DFT results

Ca2Pd3Si in R-3m, neutral Pd vacancy, 24-atom cell, from the pure elements by r2SCAN+SOC (remark: doubtful: it includes the strain energy of another functional's geometry) → formation enthalpy 2.0 eV
NiPS in P21/c, (010) surface, 5.5 Å film by DFT-PBEsol → work function φ 5.3 eV
YTi2Rh3 in P4/mmm by DFT-PBEsol → electronic DOS in a window of about ±0.2 eV centered on the Fermi energy 0.748 states/eV per atom, modulus of rigidity (Hill average) 53.58 GPa, Young's modulus (Voigt–Reuss–Hill average) 144.7 GPa, second-order elastic constant C11 231.8 GPa, second-order elastic constant C12 119.3 GPa, second-order elastic constant C13 120.3 GPa
BiZr in P4/nmm, (101) slab, slab thickness = 13.4 Å by rMS-RPBEl → electronic DOS in a window of about ±0.2 eV centered on the Fermi energy 0.677 states/eV per atom